First-principles data

crystal & symmetry & method & mixing energy relative to ZrNAt and ZrNI in the Pmmn structure [meV per atom] \\
\hline
Zr4N4At3I & Fmm2, orthorhombic & r2SCAN+D3(BJ) & -0.148 \\